[DD-PBE0 on HSE06 geometries] beta-Si3N4 (P63/m), Tc on Si's site, charge 0, spin 1/2, about Cs symmetry: total spin population on the N atoms = 0.23 electrons, total spin population on the Si atoms = 0.03 electrons, total spin population on the Tc atoms = 0.74 electrons